Computed values

crystal; case; theory; remark; shortest bond length of the N atom, to Ti [Å]; Bader charge of the N atom [e]
N in place of C in a stack of (001) monoclinic HfO2 between (001) Ti3AlC electrodes; in the electrode, 2.1 Å from interface 1, coordinated by 6 Ti, 7.5×10¹³ cm⁻²; r²SCAN; one site in one model; 2; -2.00